Calculated properties

Mn_Ti in hexagonal titanium(II) sulfide (P-6m2) (1 in 18) was studied in GGA-PBEsol, where its density of states within about 0.4 eV of the Fermi level equals 0.362 states/eV per atom, its spin polarisation near the Fermi level equals 13.62 %, its net spin moment of the cell equals 2.626 μB and its largest spin moment on one atom equals 2.905 μB.
Within rVV10, Te substituting for S (site 1 of 7) in Hf3ZrS7Se (P3m1) (1 in 28) is found to have a substitution energy of 1.47 eV.
Ni_Al (4-fold site) in orthorhombic Sr2Pt4Al3Si (C222) (1 in 9) was studied in GGA-PBEsol, where its density of states within about 0.4 eV of the Fermi level equals 0.487 states/eV per atom.
Within r²SCAN+SOC, tetragonal Nb4SiBi2 (100) (I4/mcm) (10.5 Å film) is found to have a calculated band gap of 0.00 eV.
Within GGA-PBEsol, the (10-10) surface of TaIrRh (P63/mmc) (7.6 Å film) is found to have a work function of 3.97 eV.
The (001) surface of Sn5SSe4 (I4/mmm) (14.8 Å film) was studied in HSE, where its calculated band gap equals 0.24 eV.
Within GGA-PBEsol, tetragonal Au4GaSnSb2 (100) (I4/mmm) (8.4 Å film) is found to have a density of states within about 0.2 eV of the Fermi level of 0.474 states/eV per atom.
Within HSE, orthorhombic AlBP2 (100) (Pmn21) (15.5 Å film) is found to have a surface energy of 0.49 J/m².